With rMS-RPBEl, we obtain for Co2Hf3Si4 (C2/m) (remark: doubtful: it includes the strain energy of another functional's geometry) a heat of formation of -0.72 eV/atom.
Calculations on Cu2HgSe2SnTe2 (C2, no. 5) with r²SCAN yield a heat of formation of -0.25 eV/atom.
With MACE-MPA-0 (machine-learned potential), we obtain for Mn3Fe2Co3 (Pmm2) a heat of formation of 0.02 eV/atom.
With GGA-PBEsol, we obtain for the Ta-Nb-Mo compound Ta3Nb4Mo (Im-3m, no. 229) a heat of formation of -0.02 eV/atom.
Calculations on manganese ruthenium bismuth phosphide (MnRuBi2P2) (Pm, no. 6) with HSE (remark: doubtful: it includes the strain energy of another functional's geometry) yield a heat of formation of -0.13 eV/atom.
Calculations on zirconium boride (ZrB12) (Fm-3m, no. 225) with optB88-vdW (remark: doubtful: it includes the strain energy of another functional's geometry) yield a heat of formation of -0.24 eV/atom.
Calculations on LaYCu2Si2 (P-3m1) with MS-PBEl (remark: doubtful: it includes the strain energy of another functional's geometry) yield a heat of formation of -0.63 eV/atom.
Calculations on the Ag-Cu compound Ag2Cu7 (Immm, no. 71) with r²SCAN yield a heat of formation of 0.06 eV/atom.